First-principles data

With r2SCAN with HSE06 band edges, we obtain for VP₄ on top of β-Ga₂O₃(010) (remark: this method failed its lab check) a φ_Bn of 0.38 eV and a φ_Bp of 3.81 eV.
With r2SCAN+rVV10 with HSE06 band edges, we obtain for I4/m Nb4N5(001) on Fd-3m C(100) (remark: this method failed a lab check: a barrier's change between two metals on one substrate) a φ_Bn of 4.20 eV and a φ_Bp of 1.10 eV.
With r2SCAN+rVV10 with HSE06 band edges, we obtain for Pd(001) deposited on Ta₂O₅(111) (B-type pentoxide type) a φ_Bn of 1.58 eV.
With r2SCAN with HSE06 band edges, we obtain for Nb₃Te on top of H-terminated diamond(001) (remark: this method failed its lab check) a φ_Bn of 4.89 eV and a φ_Bp of 0.40 eV.
With r2SCAN+rVV10 with HSE06 band edges, we obtain for V(110) on SrHfO3(001) (orthorhombic perovskite structure) a φ_Bn of 1.06 eV.
With r2SCAN with HSE06 band edges, we obtain for TiC on top of SiGe(001) (remark: this method failed its lab check) a φ_Bn of 0.56 eV and a φ_Bp of 0.47 eV.
With r2SCAN+rVV10 with HSE06 band edges, we obtain for Ru(0001) on LiGaO2(010) (β-NaFeO2 structure) a φ_Bn of 1.65 eV.
With r2SCAN+rVV10 with HSE06 band edges, we obtain for I4/mmm SrGa4(112) on Pnma MgB4(101) (remark: this method failed a lab check: a barrier's change between two metals on one substrate) a φ_Bn of 1.04 eV and a φ_Bp of -0.37 eV.
Calculations on NbIr on ZnO(000-1) with r2SCAN with HSE06 band edges (remark: this method failed its lab check) yield a φ_Bn of 0.15 eV and a φ_Bp of 2.34 eV.
With r2SCAN+rVV10 with HSE06 band edges, we obtain for the ScGe₂(021)/MgI₂(01-11) contact (remark: this method failed a lab check: a barrier's change between two metals on one substrate) a φ_Bn of 2.34 eV and a φ_Bp of 1.80 eV.
Calculations on the Pt₂B(0001)/YScO₃(001) contact with r2SCAN+rVV10 with HSE06 band edges (remark: this method failed a lab check: a barrier's change between two metals on one substrate) yield a φ_Bn of 3.22 eV and a φ_Bp of 3.08 eV.
Calculations on Pmmn Ag3Sn(100) on P-4m2 InGaAs2(100) [zincblende (110)] with r2SCAN+rVV10 with HSE06 band edges (remark: this method failed a lab check: a barrier's change between two metals on one substrate) yield a φ_Bn of 0.14 eV and a φ_Bp of 0.41 eV.
With r2SCAN with HSE06 band edges, we obtain for Mg₂Cu on top of 4H-SiC(0001) (remark: this method failed its lab check) a φ_Bn of 1.59 eV and a φ_Bp of 1.54 eV.
With r2SCAN+rVV10 with HSE06 band edges, we obtain for the Nb(110)/FeAs₂(101) contact (remark: this method failed a lab check: a barrier's change between two metals on one substrate) a φ_Bn of 0.65 eV and a φ_Bp of 0.67 eV.
Calculations on the TiAlN₂(001) [rock salt (100)]/cubic GeTe(100) contact with r2SCAN+rVV10 with HSE06 band edges (remark: this method failed a lab check: a barrier's change between two metals on one substrate) yield a φ_Bn of -0.07 eV and a φ_Bp of 0.35 eV.
With r2SCAN+rVV10 with HSE06 band edges, we obtain for monolayer SnS2 on ZrSiS (remark: this method failed a lab check: a barrier's change between two contacts, against spectra) a φ_Bn of 0.278 eV and a φ_Bp of 2.185 eV.